1. cesium dihydrogen arsenate [P2₁/m, No. 11]: GGA-PBE E_f -1.4 eV per atom
2. HgZnO2 [P3m1]: GGA-PBEsol E_f -0.8 eV per atom
3. NbS2 [I41/amd]: MACE-MPA-0 (machine-learned potential) E_f -0.8 eV per atom; vs experiment: NbS2 (phase not stated): formation enthalpy = -356 kJ/mol (298.15 K)
4. ordered Mg₇Al₀.₅Ga₀.₅ [Amm2, No. 38]: r²SCAN (remark: doubtful: it includes the strain energy of another functional's geometry) E_f 0.0 eV per atom
5. Nb₃V₂Ni₁₃ [Cmmm, No. 65]: GGA-PBE E_f -0.2 eV per atom
6. Sc₂F₃Br₃ [R3, No. 146]: SevenNet-0+D3(BJ) (machine-learned potential) E_f -2.9 eV per atom
7. CoNi₃Cu₈ [Pm3̄m, No. 221]: r²SCAN (remark: doubtful: it includes the strain energy of another functional's geometry) E_f 0.5 eV per atom
8. TaMoC₂ [Imm2, No. 44]: GGA-PBEsol E_f -0.2 eV per atom
9. copper tantalum telluride [P4̄3m, No. 215]: GGA-PBEsol E_f -0.2 eV per atom
10. aluminum tantalate [P4̄m2, No. 115]: LDA E_f -3.2 eV per atom
11. Sc₂CH₂ [I4̄m2, No. 119]: PET-OMAD-S (machine-learned potential) E_f -0.2 eV per atom
12. Cd₃HgZn₂Te₆ [Cm, No. 8]: PET-OMAD-S (machine-learned potential) E_f -0.3 eV per atom
13. In₂GaN₃ [P3m1, No. 156]: PET-OMAD-S (machine-learned potential) E_f -0.1 eV per atom
14. BaMgSeTe [R3m]: GGA-PBE E_f -1.4 eV per atom
15. NbV₂MoSe₆ [R3, No. 146]: optB86b-vdW (remark: doubtful: it includes the strain energy of another functional's geometry) E_f -0.6 eV per atom
16. HoAgTe₂ [I4₁/amd, No. 141]: r²SCAN (remark: doubtful: it includes the strain energy of another functional's geometry) E_f -1.1 eV per atom